Simulation summary

a-HfO₂ with an OH site density of 6.7 sites/nm², reaction [C6H13S]* + HfCp(NMe2)3 → NMe2* + [C6H13S]Hf(C5H5)(NMe2)2 (HfCp(NMe2)3 = (cyclopentadienyl)tris(dimethylamido)hafnium) at a full inhibitor layer of hexanethiol (bound by HexSH + OH* → C6H13S* + H2O; 4.2 per nm²), less one molecule per cell,, 1.19 nm² supercell; r2SCAN+rVV10 (remark: not checked against measurements; from a constrained structure, not a true saddle; one patch of a glass that a learned potential made); ETS relative to the separated reactants 0.68 eV; reaction barrier from the adsorbed state 1.59 eV
a-Al₂O₃ with an OH site density of 7.2 sites/nm², reaction O-H* + Mo(PhEt)2 → O-Mo(PhEt)(PhEt·H)* (Mo(PhEt)2 = bis(ethylbenzene)molybdenum) at a full inhibitor layer of ethanol (bound by EtOH + OH* → C2H5O* + H2O; 5.4 per nm²), less one molecule per cell,, 1.11 nm² supercell; optB88-vdW//r2SCAN+rVV10 (remark: not checked against measurements; a spectator ligand has slipped on or left its metal; an unconfirmed saddle; one patch of a glass that a learned potential made; the slab has a lower form); ETS relative to the separated reactants 1.29 eV; ΔETS, inhibited minus uninhibited surface, each at its best site 1.26 eV
a-SiO₂ with an OH site density of 4.1 sites/nm², reaction O-H* + Ti(NMe2)4 → O-Ti(NMe2)3* + HNMe2 (Ti(NMe2)4 = tetrakis(dimethylamido)titanium) at a full inhibitor layer of bis(dimethylamino)dimethylsilane (bound by SiMe2(NMe2)2 + H* → SiC4H12N* + C2H7N; 2.1 per nm²), 1.45 nm² supercell; ωB97M-V//r2SCAN+rVV10 (remark: not checked against measurements; an unconfirmed saddle; one patch of a glass that a learned potential made; the slab has a lower form); ETS relative to the separated reactants -0.35 eV; reaction barrier from the adsorbed state 0.44 eV; ΔETS, inhibited minus uninhibited surface, each at its best site 0.99 eV
amorphous Si₃N₄ film surface with NH₂ and NH site densities of 4.3 and 4.3 nm⁻², respectively, reaction [C5H7O2]* + Ru(tmm)(CO)3 → [C5H7O2]Ru(tmm)(CO)2* + CO (Ru(tmm)(CO)3 = tricarbonyl(trimethylenemethane)ruthenium) at a full inhibitor layer of acetylacetone (enol) (bound by Hacac + NH2* → C5H7O2* + NH3; 3.4 per nm²), less one molecule per cell,, 1.16 nm² supercell; ωB97M-V//r2SCAN+rVV10 (remark: not checked against measurements; an unconfirmed saddle; its edge-sharing tetrahedra may be unusually reactive; one patch of a glass that a learned potential made; the slab has a lower form); ETS relative to the separated reactants 1.10 eV; reaction barrier from the adsorbed state 1.81 eV
amorphous Si₂N₂O surface terminated with 1.7 NH₂, 3.4 OH and 3.4 NH groups per nm², reaction O-H* + MoCl5 → O-MoCl4* + HCl at a full inhibitor layer of (dimethylamino)trimethylsilane (bound by SiMe3(NMe2) + H* → SiC3H9* + C2H7N; 2.5 per nm²), less one molecule per cell,, 1.18 nm² supercell; r2SCAN+rVV10 (remark: not checked against measurements; an unconfirmed saddle; its edge-sharing tetrahedra may be unusually reactive; one patch of a glass that a learned potential made; the slab has a lower form); ETS relative to the separated reactants -0.21 eV; reaction barrier from the adsorbed state 0.52 eV; ΔETS, inhibited minus uninhibited surface, each at its best site 0.65 eV
bare Mo(110) surface, reaction Si(nPr)(OMe)3 → Si(nPr)(OMe)2* + OMe* (Si(nPr)(OMe)3 = trimethoxy(propyl)silane), 1.12 nm² supercell; r2SCAN+rVV10 (remark: this method missed its lab check on barriers; a lower path may exist); ETS relative to the separated reactants -2.22 eV; largest barrier from any local minimum along the path 0.04 eV
OSG (SiCOH) with two methyl groups per three Si atoms (modeled as Si₂₇C₁₈O₄₅H₅₄), reaction Si-CH3 + H2O → Si-OH + CH4 of one molecule with one Si-CH3 bond, for one representative 1.83 Å Si–C bond, attacked Si coordinated by 3 O and 1 C, leaving C by 3 H and 1 Si, at 108°, 111° and 113° to the breaking bond; PBE0-D3(BJ) on r2SCAN+rVV10 geometries (remark: barely checked against measurements; the glass is a bond-switching model; probably about 0.2 eV too low, to judge by coupled cluster on molecules); relative TS energy ΔETS (w.r.t. the gas-phase reactant and guest-free glass) 1.95 eV; activation energy Ea from the lowest-energy pre-reaction state at the bond 2.34 eV
amorphous WO₃ with 4.1 × 10¹⁴ OH/cm² (model of W native oxide), reaction [C4H9S]* + MoO2Cl2 → Cl* + [C4H9S]MoO2Cl at a full inhibitor layer of butanethiol (bound by BuSH + OH* → C4H9S* + H2O; 4.1 per nm²), less one molecule per cell,, 1.46 nm² supercell; HSE06-D3(BJ)//r2SCAN+rVV10 (remark: not checked against measurements; from a constrained structure, not a true saddle; one patch of a glass that a learned potential made); ETS relative to the separated reactants -0.21 eV; reaction barrier from the adsorbed state 0.83 eV
bare Ru(0001) surface, reaction [C4H7O]* + Ru(tmm)(CO)3 → [C4H7O]Ru(tmm)(CO)2* + CO (Ru(tmm)(CO)3 = tricarbonyl(trimethylenemethane)ruthenium) at a full inhibitor layer of butanal (bound by butanal → C4H7O* + ½ H2; 3.8 per nm²), less one molecule per cell,, 1.57 nm² supercell; rev-vdW-DF2//r2SCAN+rVV10 (remark: not checked against measurements; from a constrained structure, not a true saddle); ETS relative to the separated reactants -0.33 eV
bare W(110) surface, reaction [C2H5O]* + Mo(NtBu)2(NMe2)2 → NMe2* + [C2H5O]Mo(NtBu)2(NMe2) (Mo(NtBu)2(NMe2)2 = bis(tert-butylimido)bis(dimethylamido)molybdenum) at a full inhibitor layer of ethanol (bound by EtOH → C2H5O* + ½ H2; 6.7 per nm²), 1.48 nm² supercell; r2SCAN+rVV10 (remark: not checked against measurements; a higher saddle may lie on the way; an inhibitor lifts off the surface, over an unknown barrier; from a constrained structure, not a true saddle); ETS relative to the separated reactants 1.99 eV; reaction barrier from the adsorbed state 2.80 eV
hydrogenated amorphous silicon carbonitride (SiCN:H) with 39% H (modelled as Si36N22C28H54), reaction Si-CH3 + CH3OH → Si-OCH3 + CH4 of one molecule with one Si-CH3 bond, at one 1.87 Å bond picked as typical, with the attacked Si bonded to 1 H and 3 C, and the leaving C to 3 H and 1 Si at angles of 105°, 113° and 114° to the bond; r2SCAN+rVV10 (remark: barely checked against measurements; the glass is a bond-switching model; probably about 0.2 eV too low, to judge by coupled cluster on molecules); relative TS energy ΔETS (w.r.t. the gas-phase reactant and guest-free glass) 1.84 eV; activation energy Ea from the lowest-energy pre-reaction state at the bond 2.52 eV
a-SiOCN containing 11 at.% H (Si₄₀O₄₀N₁₈C₁₀H₁₄ cell), reaction Si-N + NH3 → Si-NH2 + H-N of one molecule with one Si-N bond, lowest among the bonds of this kind examined; PBE0-D3(BJ) on r2SCAN+rVV10 geometries (remark: barely checked against measurements; the glass is a bond-switching model; probably about 0.2 eV too low, to judge by coupled cluster on molecules); relative TS energy ΔETS (w.r.t. the gas-phase reactant and guest-free glass) 0.31 eV